Calculated properties

crystal & case & theory & remark & excess normal force per unit width per face along the 5.19 Å cell edge (positive in tension) [N/m] & surface excess stress per side of the slab, at right angles to the 5.19 Å cell axis (negative if compressive) [N/m] & abs. excess shear stress (per face, along the 5.19 Å cell axis) [N/m] \\
\hline
unsupported 8-cation-layer (101) slab cleaved from ferroelectric o-Hf0.5Zr0.5O2 (Pca21) & clean slab, biaxial strain of +3%, polar axis along c, alternating Hf/Zr layers & r2SCAN+rVV10 & not checked against measurements; includes the effect of the field from its faces' net charge; it may have no barrier to the lower form; only metastable & -5.55 & -2.20 & 0.06 \\